First-principles data

Cu₂MnSiSe₄ (space group #121), (001) biaxial strain, ε = +0.8%; HSE06 hybrid DFT; atomic volume 22.3 Å^3/atom
MgGa₂GeO₆ (space group #146); r2SCAN meta-GGA; atomic volume 9.6 Å^3/atom
LaIr₂SiAs (space group #107); PET-OMAD-S (machine-learned potential); atomic volume 17.7 Å^3/atom
CaPt₃B (space group #99); AM05; atomic volume 15.4 Å^3/atom